Task: estimate the LDA result for FeB-type zirconium monogermanide(010) (thickness t = 7.9 Å).
Answer: surface energy 1.9 J/m2

Q: What does PBEsol give for a (100)-oriented surface of BaSi (barium monosilicide) (Cmcm) (thickness t = 5.0 Å)?
A: The surface energy is 0.7 J/m2.